DFT results

Crystal	Symmetry	System	Functional	Result	experimental value
Mn3Ge (manganese germanide)	Pm-3m, no. 221	-	LDA	density of states within about 0.2 eV of the Fermi level 1.142 states/eV per atom; mean Fermi velocity 2.007 10⁵ m/s; spin polarisation near the Fermi level 63.40 %; largest spin moment on one atom 1.497 μB; shear modulus (Hill average) 77.05 GPa; Young's modulus (Hill average) 208.2 GPa	Mn3Ge (D0_19, P63/mmc): ordered moment = 2.4 μB (for Mn, 77 K, composition Mn3.4Ge)
W-Ir-Cu compound WIrCu4	F-43m, no. 216	-	rSCAN	density of states within about 0.2 eV of the Fermi level 0.574 states/eV per atom	-
As1 Au1 O2 Ti4	P-6m2, no. 187	-	r2SCAN	density of states within about 0.2 eV of the Fermi level 0.445 states/eV per atom	-
MgLa2CoC (magnesium lanthanum cobalt carbide)	P4/mmm, no. 123	4 GPa	HSE06	density of states within about 0.2 eV of the Fermi level 0.496 states/eV per atom	-
Nb-Ta-Mo compound Nb2TaMo6	C2/m, no. 12	-4.5% strain applied along the [100] axis	HSE06	density of states within about 0.2 eV of the Fermi level 0.390 states/eV per atom	-
L12 Fe3Ga	Pm-3m	+2% uniaxial strain along [110]	OFR2	density of states within about 0.2 eV of the Fermi level 0.427 states/eV per atom; mean Fermi velocity 3.065 10⁵ m/s; spin polarisation near the Fermi level -33.84 %; largest spin moment on one atom 2.426 μB; energy relative to the unstrained cell 1.350 meV/atom; uniaxial stress, positive in tension 2.446 GPa	unstrained Fe3Ga (Fm-3m): ordered moment = 2.18 μB (for Fe, 298 K, site D)
HfMnPtRh	F-43m	-	LAK	density of states within about 0.2 eV of the Fermi level 0.614 states/eV per atom; mean Fermi velocity 5.117 10⁵ m/s; spin polarisation near the Fermi level -17.94 %; largest spin moment on one atom 4.173 μB	-
iron arsenide	I4_1md, no. 109	-	MS1	density of states within about 0.2 eV of the Fermi level 0.407 states/eV per atom; mean Fermi velocity 4.467 10⁵ m/s; spin polarisation near the Fermi level 0.49 %; largest spin moment on one atom 1.664 μB	FeAs (MnP type, Pnma): ordered moment = 0.5 μB (for Fe, double helix magnetic order)